| compound | symmetry | functional | average volume per atom [Å³ per atom] |
|---|---|---|---|
| tetragonal TiZrO4 | I-4m2 | PBEsol | 13 |